Computed values

According to PBEsol, CoIr2Fe [Pmmn] has a ρ_calc of 16.94 g cm⁻³, an average nearest-neighbor distance ⟨d_NN⟩ of 2.533 Å, a lattice parameter a of 4.158 Å, a b lattice parameter of 5.311 Å, a c of 4.431 Å and a mean Fe-site bond distance (CN = 12) of 2.582 Å.
At the r²SCAN level, LiRu5Hf4 [P4/mmm] shows a ρ_calc of 12.69 g cm⁻³, an average nearest-neighbor distance ⟨d_NN⟩ of 2.722 Å, a lattice parameter a of 3.215 Å, a c of 15.52 Å and a mean Li-site bond distance (CN = 14) of 2.850 Å.